1. diffusion of the pair of substitutional Co and a vacancy on Ru sites in bulk CsCl-type RuAl: DFT (PBEsol) (remark: not checked against measurements) migration barrier Em 2.26 eV
2. ZrSi2 in Cmcm, Ta migration by the vacancy mechanism, on Zr's site, paired with a vacancy of Zr, axes c < a < b: r2SCAN meta-GGA (remark: not checked against measurements; activation energies built on it missed their lab check) in-plane migration barrier, (010) plane 5.24 eV, Em (3D), upper bound 5.86 eV, peak energy of the highest impurity–vacancy exchange step, measured from the most strongly bound impurity–vacancy pair 5.24 eV
3. ZrB2 in No. 191, interstitial Si (Si_i) diffusion: HSE06 on r2SCAN geometries (remark: not checked against measurements; a lower path may be missing; a hybrid on so coarse a k-mesh is unreliable in a metal) in-plane migration barrier, (001) plane 4.41 eV
4. AlIr in No. 221, Cr diffusion via vacancies, Ir-site substitutional–vacancy pair, vacancy also on the Ir site: PBEsol on r2SCAN geometries (remark: not checked against measurements; an upper bound; activation energies built on it missed their lab check) migration barrier in all three dimensions 4.64 eV, peak energy of the highest impurity–vacancy exchange step, measured from the most strongly bound impurity–vacancy pair 2.83 eV
5. NbB2 in P6/mmm, Ta migration by the interstitial mechanism: r2SCAN meta-GGA (remark: not checked against measurements; the ideal crystal is unstable in this method) in-plane migration barrier, (001) plane 1.32 eV, Em (3D), upper bound 2.27 eV, formation energy of the highest transition state for Ta migration, referenced to bulk Ta 12.55 eV
6. HfC in No. 225, Ir diffusion via vacancies, C-site substitutional–vacancy pair, vacancy also on the C site: r2SCAN meta-GGA (remark: not checked against measurements; activation energies built on it missed their lab check) migration barrier in all three dimensions 3.52 eV, peak energy of the highest impurity–vacancy exchange step, measured from the most strongly bound impurity–vacancy pair 1.38 eV
7. RuSi in No. 221, Sn diffusion via vacancies, Si-site substitutional–vacancy pair, vacancy also on the Si site: optB86b-vdW on r2SCAN geometries (remark: not checked against measurements; activation energies built on it missed their lab check) migration barrier in all three dimensions 2.39 eV, peak energy of the highest impurity–vacancy exchange step, measured from the most strongly bound impurity–vacancy pair 2.39 eV
8. diffusion of the pair of substitutional Ru and a vacancy on Ni sites along the (011) twin boundary in MnP-type NiSi: r2SCAN meta-GGA (remark: not checked against measurements) activation energy for migration along [100] 2.57 eV, activation energy for migration along [01-1] 2.67 eV, lowest activation energy for migration along the boundary minus that in the bulk -0.44 eV, migration barrier in the easiest direction minus the bulk's, plus the segregation energy -0.68 eV